Simulation summary

Calculations on the neutral Vac_C defect (next to 5 Ta and 1 Zr) in ZrTa3C4 (P2_1/m, #11) (32-atom cell, from the pure elements) with r2SCAN meta-GGA yield an E_f of 0.89 eV.
Calculations on a neutral Si-on-C antisite in Si5C3 (P-43m) (32-atom cell, Si-rich) with DFT (PBE) (remark: doubtful: it includes the strain energy of another functional's geometry) yield an E_f of 1.57 eV.
Calculations on the neutral C_i defect in cubic diamond (carbon) (54-atom cell, from the pure elements) with AIREBO (force field) yield an E_f of 12.20 eV.
Calculations on the neutral N_i defect in Hf5CN4 (I4/m, #87) (30-atom cell, from the pure elements) with PW91 (remark: doubtful: it includes the strain energy of another functional's geometry) yield an E_f of 2.57 eV.
With DFT (PBEsol), we obtain for the neutral C_i defect in GeSi2C2Sn (I-4m2, #119) (54-atom cell, from the pure elements) an E_f of 2.40 eV.
Calculations on a neutral O vacancy (4-fold site) in Sr2GaTaO6 (I4/m) (30-atom cell, from the pure elements) with MACE-MPA-0 (machine-learned potential) yield an E_f of 5.62 eV.
Calculations on the neutral Sn_S defect (site 2 of 5) in Zr2Sn2S7Se (Cm, #8) (24-atom cell, from the pure elements) with DFT (PBE) yield an E_f of 0.37 eV.
Calculations on the neutral Vac_Sn defect in SnGe7 (P-43m, #215) (32-atom cell, Ge-rich) with r2SCAN meta-GGA (remark: doubtful: it includes the strain energy of another functional's geometry) yield an E_f of 3.60 eV.
With DFT (PBEsol), we obtain for the neutral Vac_Nb defect in Nb2AlC MAX phase (P6_3/mmc, #194) (32-atom cell, from the pure elements) (remark: doubtful: it includes the strain energy of another functional's geometry) an E_f of 4.27 eV.
Calculations on the neutral In_As defect (site 3 of 6) in InGaAlAs3 (P1, #1) (24-atom cell, from the pure elements) with PET-OMat-S+D3(BJ) (machine-learned potential) yield an E_f of 2.04 eV.
With SevenNet-0 (machine-learned potential), we obtain for the neutral B_i defect in ZrGa3 (C2/m, #12) (32-atom cell, Zr-rich) an E_f of 1.61 eV.
Calculations on the neutral S_i defect in Cd4Mg2S5Te (P3m1, #156) (48-atom cell, from the pure elements) with DFT (PBE) yield an E_f of 1.33 eV.
Calculations on a neutral Al-on-In antisite in AlInN2 (R-3m) (28-atom cell, from the pure elements) with DFT (PBE) (remark: doubtful: it includes the strain energy of another functional's geometry) yield an E_f of -2.92 eV.
Calculations on the neutral Vac_Ru defect in face-centered cubic elemental ruthenium (27-atom cell, from the pure elements) with GFN1-xTB (tight binding) yield an E_f of 0.67 eV.
With MACE-MPA-0 (machine-learned potential), we obtain for the neutral Vac_Mg defect in MgCN2 (magnesium carbodiimide) (R-3m, #166) (32-atom cell, from the pure elements) an E_f of 5.55 eV.
Calculations on a neutral Pt-on-Co antisite in PtCoO2 (R-3m) (28-atom cell, from the pure elements) with DFT (PBEsol) yield an E_f of 3.56 eV.